formula, space group, case, functional, remark, result
Cs2CrS2, Ibam, -, DFT (PBEsol), -, enthalpy of formation -0.86 eV/atom
WGeSi, I4mm, "Sb_Ge, 20% Sb", revPBE, -, "near-Fermi-level density of states (DOS, window half-width ≈ 0.4 eV) 0.218 states/eV per atom"
MnP-type PdGe, -, "(010) face, 5.4 Å film", DFT (PBE), doubtful: it includes the strain energy of another functional's geometry, surface formation energy 1.06 J/m²
SnGe, P21/m, "(010) face, 6.6 Å film, hydrogen-capped", DFT-LDA, -, computed minimum direct band gap 0.947 eV
W3S4Se2, Cm, -, MACE-MPA-0+D3(BJ) (machine-learned potential), -, bulk modulus B0 61 GPa
MgHg2Te3, I-4m2, "(100) face, 9.2 Å film", WC, -, computed bandgap energy 1.02 eV
GeSiC2, R3m, "Ga substituting for Si, 1 in 7", DFT (PBE), -, substitutional energy 0.69 eV
CuSe2, Pnnm, "(010) surface, 6.1 Å film", PET-OMat-S (machine-learned potential), -, surface formation energy 0.08 J/m²
RuTi, -, "(110) slab, about 9 Å thick, with Al for the outermost Ti", DFT (PBEsol), -, work function Φ 4.68 eV
HfTi3Si8, C222, -, PET-OMat-S (machine-learned potential), -, atomic volume 14.7 A^3/atom
CaZnO2, P3m1, -, DFT (PBEsol), -, unit cell dimension a 3.225 angstrom; unit-cell edge length c 15.33 angstrom
Cu2SeBr, R3m, "Cl substituting for Br, 25% Cl", r²SCAN+rVV10, -, "near-Fermi-level density of states (DOS, window half-width ≈ 0.4 eV) 0.535 states/eV per atom"